{"compound": "gaseous B(CF3)3", "system": "name: tris(trifluoromethyl)borane", "method": "ωB97M-V//ωB97X-D3(BJ)", "B 2p AO contribution to the excess-electron MO (optimized anion) [%]": 64, "F 2p AO contribution to the excess-electron MO (optimized anion) [%]": 13, "C 2p AO contribution to the excess-electron MO (optimized anion) [%]": 8, "proportion of the added electron's orbital lying outside the occupied shells of the free atoms at the optimized anion geometry [%]": 12, "rms radius of the added electron's orbital at the anion equilibrium geometry [Å]": 1.6}
{"compound": "the gas-phase dissociation OsF5⁺ → OsF4⁺ + F", "method": "ωB97M-V//ωB97X-D3(BJ)", "remark": "not checked against measurements; a ground state's spin is unsure", "dissociation energy (T = 0 K) [eV]": 3.14}
{"compound": "Ti", "space_group": "P63/mmc, No. 194", "system": "vacancy-trapped boron, B coordinated by 12 Ti, vacancy formation energy included, B from B2H6 releasing H2", "method": "r2SCAN", "remark": "not checked against measurements", "solution energy E_sol excluding zero-point energy [eV]": 0.98, "zero-point-corrected energy of solution ΔE_sol [eV]": 0.58}
{"compound": "otherwise H-covered Si(110)", "system": "reaction AlCl3(g) → AlCl2* + Cl* (dissociative adsorption) at two bonded surface atoms (bare Si and bare Si), 1.25 nm² cell", "method": "r²SCAN+rVV10", "Al-Si bond length of the newly formed bond in the product [Å]": 2.43, "Cl-Si bond length of the newly formed bond in the product [Å]": 2.10}